DFT results

[PET-OMAD-S (machine-learned potential)] Ga3N2Bi (space group I-4m2): C44 = 4.57 GPa, ν_VRH = 0.392